- Al3 Cu1 Pt1 Rh1 (I4/mmm, No. 139): PBEsol (remark: doubtful: the cell and its end members may not have kept one structure) energy of mixing from Rh2CuAl3 and Pt2CuAl3 in the P4/mmm structure 9.242 meV/atom